DFT results

cubic AcTe [Fm-3m, #225] | r2SCAN+rVV10 | atomic volume: 37.2 Å3/atom
monoclinic ThC7 [C2/m, #12] | r2SCAN+rVV10 | atomic volume: 10.7 Å3/atom
cubic Na3TiPt4 [I-43m, #217] | r²SCAN | atomic volume: 16.1 Å3/atom
triclinic LuAgAu2O4 [P-1, #2] | vdW-DF3-opt2 | atomic volume: 15.3 Å3/atom